Calculated properties

formula; symmetry; system; method; remark; result
bare Ru(0001) surface; -; "reaction RuO4 → RuO3* + O* at a full inhibitor layer of benzotriazole (bound by benzotriazole → C6H5N3*; 1.9 per nm²), less one molecule per cell,, 1.57 nm² periodic slab model"; r2SCAN+rVV10; "not checked against measurements; from a constrained structure, not a true saddle"; "transition-state energy (relative to the separated reactants) -5.18 eV; shift of the transition-state energy by the inhibitor (inhibited less uninhibited surface, each at its best site) 0.08 eV"
a-In-Zn-O (cation ratio In:Zn = 1:3); -; "O atom (bonded to 1 In and 3 Zn; 3.23 Å from the defect) at an O vacancy (charge 0; the missing O was bonded to 1 In and 3 Zn; nearest metals Zn at 1.7 Å, In at 1.9 Å, Zn at 2.1 Å, Zn at 2.4 Å and Zn at 3.2 Å)"; r²SCAN; "such values missed their lab check; a learned potential made the glass; it may ionize in a larger cell; the sign means little, as η is near 1"; "quadrupole coupling C_Q of ¹⁷O 1.63 MHz; field-gradient asymmetry η 0.95"
CaSi2 (calcium disilicide); R-3m, No. 166; at stoichiometry; RPBE + transition-state theory with r2SCAN vibrations; "the same calculation in r2SCAN missed its lab check on diffusion in compounds; a lower path may exist"; "Arrhenius activation energy at 300 °C of the net-transport (not tracer) diffusivity of Si (in the basal plane) 1.07 eV; log10 of the net-transport (not tracer) diffusivity of Si in cm²/s at 100 °C (in the basal plane) -16.0; log10 of the net-transport (not tracer) diffusivity of Si in cm²/s at 300 °C (in the basal plane) -11.0; log10 of the net-transport (not tracer) diffusivity of Si in cm²/s at 400 °C (in the basal plane) -9.6"
amorphous phase of In-Ga-Zn-O with 1:1:2 cation stoichiometry; -; "9 non-hydroxyl O atoms (those within 4 Å of the defect) at interstitial H (charge -1; as a hydroxyl; nearest metals Zn at 2.3 Å, In at 2.5 Å, In at 2.8 Å, Zn at 2.8 Å and Ga at 3.1 Å)"; r²SCAN; "not checked against measurements; a learned potential made the glass; it may ionize in a larger cell; metals trap two of the electrons, and in HSE06 such forms are almost never as stable as charge +1; includes a lasting rearrangement of the glass; without the cell's charged background, about 0.2 eV higher per unit of positive charge"; mean initial-state O 1s binding-energy shift (relative to the same atoms without the defect) 0.12 eV
pristine Mo(110); -; "surface Mo atom (bonded to 10 Mo, and to 2 C of the adsorbate; 0.2 Å above the adsorbate-free surface's top heavy atom) beside intact adsorbed benzotriazole, areal coverage of 0.89 per square nanometer"; PBEsol ΔSCF on r2SCAN+rVV10 geometries; its lab check passed, but had no case like this; "core-level Mo 3d5/2 binding energy (from the Fermi level, calibrated to one measured line) 227.81 eV; core-level Mo 3d5/2 binding-energy shift (relative to the substrate's own line) -0.08 eV"
V_O + 2H near the interface of a-Al2O3 on bixbyite In2O3(001); -; located in bixbyite-type In2O3 at a distance of 4.7 Å from interface 1; HSE; "one site in one model; not checked against measurements"; binding energy (positive if bound) relative to 2 separate atoms of interstitial H 7.3 Å into the bixbyite In2O3 (Fermi level at the CBM of bixbyite In2O3) 0.12 eV
aqueous [La(NH3)(OH)(H2O)7]²⁺; -; tricapped trigonal prismatic, singlet; B3LYP-D4/C-PCM with 12 explicit outer waters; -; "mean bond length from La to ammonia 2.729 Å; mean bond length from La to hydroxide 2.520 Å; mean bond length from La to water 2.703 Å; number of hydrogen bonds donated to the outer waters 13; number of hydrogen bonds accepted from the outer waters 6"
hydroxylated m-ZrO2(-111), bridging OH coverage 4.5 nm⁻²; -; "reaction O-H* + MoCl5 → O-MoCl4* + HCl at a full inhibitor layer of (dimethylamino)trimethylsilane (bound by SiMe3(NMe2) + H* → SiC3H9* + C2H7N; 3.0 per nm²), less one molecule per cell,, 1.33 nm² periodic slab model"; HSE06-D3(BJ)//r2SCAN+rVV10; "not checked against measurements; from a constrained structure, not a true saddle"; "transition-state energy (relative to the separated reactants) -2.01 eV; activation barrier (from the adsorbed state) 0.32 eV; shift of the transition-state energy by the inhibitor (inhibited less uninhibited surface, each at its best site) 0.43 eV"
O vacancy with added N near the interface of SiO2 on Si3N4; -; d_int = 0.2 Å (in a-Si3N4, from interface #1); HISS; "one site in one model; shallow levels aren't counted"; "stable charge with the Fermi level at the VBM of amorphous Si3N4 0.00 e; stable charge with the Fermi level at the CBM of amorphous Si3N4 -1 e"
TiN(001)/m-HfO2(010)/TiN(001) (+3.7 O/nm²); -; "added O atom (bonded to 2 Hf at 2.03 to 2.17 Å and 2 Ti at 2.07 to 2.51 Å; 2.0 Å into the monoclinic HfO2(010) from the electrode's outer plane) at interstitial O (2.0 Å into the monoclinic HfO2(010) from the electrode's outer plane) in a stack"; PBEsol ΔSCF on r2SCAN geometries; "atoms' shifts narrowly missed their lab check; one small model of the interface; includes a wider rearrangement of the stack; the shift's zero is unsure by a few tenths of an eV"; "core-level O 1s binding-energy shift (relative to the mean line 3 to 5.5 Å from the metal in the monoclinic HfO2(010) without the defect) -0.63 eV; initial-state part of the O 1s shift (relative to the mean line 3 to 5.5 Å from the metal in the monoclinic HfO2(010) without the defect) -0.10 eV; final-state (screening) part of the O 1s shift (relative to the mean line 3 to 5.5 Å from the metal in the monoclinic HfO2(010) without the defect) -0.53 eV"
polar orthorhombic (Pca21) ZrO2 with 12.5% Ge on the cation sites, the dopants filling adjacent cation planes in turn, normal to the a axis; -; no applied stress, Zr28Ge4O64 supercell, polarization reversed uniformly by way of the tetragonal phase; DFT-LDA; "the same calculation in r2SCAN+rVV10 missed its lab check; real films switch at far lower fields"; "intrinsic coercive field from the path's steepest slope (forward) 23.2 MV/cm; intrinsic coercive field from the path's steepest slope (backward) 19.2 MV/cm"
dehydrated amorphous SiO2 with strained, exposed Si sites and 1.4 free OH/nm²; -; "surface O atom (bonded to 2 Si, and to Al of the adsorbate; 0.4 Å below the adsorbate-free surface's top heavy atom) beside intact adsorbed AlMe3, areal coverage of 0.69 per square nanometer"; r2SCAN+rVV10; "one small patch, and a learned potential made the glass; the surface is metastable, as it has a lower form; partly dissociated, with a bond stretched by over 18%; at best metastable, as a reacted form is lower"; "shortest bond length O-Si 1.72 Å; longest bond length O-Si 1.87 Å; bond length O-Al (to the adsorbate) 1.83 Å"